Computed values

With HSE, we obtain for As4 Tc1 [C2/c] an energy given off on taking up O2 of 3.93 eV per molecule and a mass that the first step takes up as O2 of 6.0 %. With r²SCAN, we obtain for V2OSe2 [I4/mmm] a density of 4.77 g/cm³, an energy above competing phases of 62 meV/atom, a cohesive energy of 4.94 eV/atom and a states at Fermi level of 0.40 per eV per atom. Calculations on Al2 Fe1 Sb3 [P3m1] with r²SCAN yield a shear modulus of 22 GPa and a Young's modulus of 57 GPa. Calculations on Ga1 Mn2 W1 [Fm-3m] with r2SCAN+rVV10 yield a density of 10.75 g/cm³, a cohesive energy of 4.58 eV/atom and a states at Fermi level of 0.395 per eV per atom.